Computed values

* Bi2SeCl (R-3m), temperature: 300: scattering in proportion to the density of states in r²SCAN with spin-orbit coupling thermoelectric power of the undoped compound at room temperature, with relaxation time inversely proportional to the density of states -58 μV/K
* laitakarite (Bi4Se3): scattering in proportion to the density of states in r²SCAN with spin-orbit coupling thermoelectric power of the undoped compound at room temperature, with relaxation time inversely proportional to the density of states 9 μV/K, Seebeck coefficient at room temperature and an electron concentration of 10²⁰ cm⁻³ with a scattering rate proportional to the density of states 10 μV/K, thermoelectric power for 10²⁰ holes/cm³ at room temperature in the DOS scattering model 9 μV/K
* TbNbRu2 (Fm-3m), temperature: 300: scattering in proportion to the density of states in r²SCAN with spin-orbit coupling thermoelectric power of the undoped compound at room temperature, with relaxation time inversely proportional to the density of states 3 μV/K
* LiPbTb3Te3 (Pm-3m), temperature: 300: scattering in proportion to the density of states in r²SCAN with spin-orbit coupling thermoelectric power of the undoped compound at room temperature, with relaxation time inversely proportional to the density of states -23 μV/K
* Li2TbAl (Fm-3m), temperature: 300: scattering in proportion to the density of states in PBEsol with spin-orbit coupling thermoelectric power of the undoped compound at room temperature, with relaxation time inversely proportional to the density of states -31 μV/K
* KLiHg2As2 (P-3m1), temperature: 300: scattering in proportion to the density of states in r²SCAN with spin-orbit coupling thermoelectric power of the undoped compound at room temperature, with relaxation time inversely proportional to the density of states -92 μV/K
* rock-salt LaP (Fm-3m), temperature: 300: scattering in proportion to the density of states in PBEsol with spin-orbit coupling thermoelectric power of the undoped compound at room temperature, with relaxation time inversely proportional to the density of states -49 μV/K
* Hf2BrCl (R3m), temperature: 300: scattering in proportion to the density of states in PBE with spin-orbit coupling thermoelectric power of the undoped compound at room temperature, with relaxation time inversely proportional to the density of states 80 μV/K
* TbTaRu2 (Fm-3m), temperature: 300: scattering in proportion to the density of states in r²SCAN with spin-orbit coupling thermoelectric power of the undoped compound at room temperature, with relaxation time inversely proportional to the density of states -4 μV/K